Ba2Sc2Si2O (space group I4/mmm); sX-LDA; calculated VBM–CBM gap: 0.00 eV